First-principles data

* Zr3CN2 (Cm): r²SCAN atomic volume 12.7 Å³/atom
* Ru3Ir (P63/mmc, hexagonal): LDA ΔEf -0.05 eV atom⁻¹